| Formula | Symmetry | System | Method | Result |
|---|---|---|---|---|
| Sr-Ag-Ga-Sn compound SrAg2GaSn | I4mm | neutral gallium on the silver site, cell size N_atoms = 25 | vdW-DF-C09 | density of states within about 0.4 eV of the Fermi level 0.387 states/eV per atom |
| Cr3Cu2S8Sb | R-3m | - | r2SCAN | density of states within about 0.4 eV of the Fermi level 0.257 states/eV per atom; spin polarisation near the Fermi level 27.83 %; largest spin moment on one atom 2.863 μB |
| Nb4GaTe6Se2 | Imm2 | - | r2SCAN | density of states within about 0.4 eV of the Fermi level 0.411 states/eV per atom |
| titanium gallium nitride Ti4GaN2 | Cmcm | nitrogen-site oxygen, 12.5% O doping | PBEsol | density of states within about 0.4 eV of the Fermi level 0.479 states/eV per atom |